Calculated properties

Calculations on a (100) slab of tetragonal SrAg<sub>2</sub>Bi<sub>2</sub> (P4/nmm, No. 129) (4.7 Å film) with LDA (remark: doubtful: it includes the strain energy of another functional's geometry) yield a surface energy γ of 0.69 J m⁻².

Calculations on a (010) slab of orthorhombic Sc<sub>3</sub>NiZn<sub>2</sub> (Cmmm, No. 65) (6.9 Å film) with HSE06 yield a WF of 4.01 eV.

Calculations on a (001) slab of orthorhombic VMo<sub>11</sub> (Immm, No. 71) (19.8 Å film) with PBEsol yield a WF of 4.64 eV.

Calculations on a (10-11) slab of rhombohedral Pt<sub>2</sub>Sn<sub>3</sub> (R-3c, No. 167) (11.1 Å film) with SG4 (remark: doubtful) yield a D(E) averaged from about 0.2 eV below to about 0.2 eV above E<sub>F</sub> of 0.536 states/eV per atom.

Calculations on cubic V<sub>2</sub>Si<sub>2</sub>O<sub>7</sub> (Fd-3m, No. 227) with SOGGA11 yield a maximum local spin moment of 1.869 μ_B.

Calculations on the point defect Zn<sub>Pt</sub> in 1T-platinum disulfide (1 in 9) with r²SCAN+rVV10 (remark: doubtful: the moment doesn't fit the electron count, so bands are partly filled on this k-mesh) yield a total spin moment per cell of 0.615 μ_B and a maximum local spin moment of 0.085 μ_B.

With PBEsol, we obtain for Sb substituting for Ge (4-fold site) in Ti2IrGe2 (C2/m) (1 in 12) a substitutional energy of 1.20 eV.

With rVV10, we obtain for monoclinic TaPtS<sub>2</sub>Se<sub>2</sub> (Cm, No. 8) a V/N of 21.4 Å3/atom.

Calculations on a neutral Sb vacancy (site 1 of 2) in Al6PAs3Sb2 (Pm) (24-atom cell, from the pure elements) with r²SCAN yield a formation enthalpy of 3.67 eV.

With MGGAC, we obtain for a (101) slab of tetragonal Sc<sub>3</sub>Co<sub>2</sub>Zn (P4/mmm, No. 123) (5.9 Å film) a WF of 3.59 eV.

With PBEsol, we obtain for a vanadium-on-Ge substitution in monoclinic Ag<sub>2</sub>In<sub>2</sub>GeSe<sub>6</sub> (Cc, No. 9) (1 in 4) (remark: doubtful: the moment doesn't fit the electron count, so bands are partly filled on this k-mesh) a calculated energy gap between occupied and unoccupied states of 0.000 eV.

With PBEsol, we obtain for the point defect In<sub>Bi</sub> in trigonal Ba<sub>3</sub>ScBi<sub>2</sub>O<sub>9</sub> (P-3m1, No. 164) (1 in 4) (remark: doubtful: the average over energy may be far from the value at the Fermi level itself, and can even change the other way) a D(E) averaged from about 0.4 eV below to about 0.4 eV above E<sub>F</sub> of 0.194 states/eV per atom.

Calculations on a (001) slab of clinopyroxene CaZnGe<sub>2</sub>O<sub>6</sub> (10.5 Å film) with HISS yield an ionisation energy of 8.00 eV.

With PBEsol, we obtain for the (10-10) surface of LaCuGa (P-62m) (6.1 Å film) a D(E) averaged from about 0.2 eV below to about 0.2 eV above E<sub>F</sub> of 0.869 states/eV per atom.

With PBEsol, we obtain for Te substituting for I in Li3BrI2 (Imm2) (1 in 18) a total spin moment per cell of 1 μ_B and a maximum local spin moment of 0.439 μ_B.

Calculations on the point defect Al<sub>Ga</sub> in tetragonal VFe<sub>6</sub>Ga (P4/mmm, No. 123) (1 in 4) with PBEsol+DMFT yield a largest paramagnetic-state d-shell local moment at long times of 2.350 μ_B and a highest instantaneous on-site magnetic moment of the d electrons of 2.628 μ_B.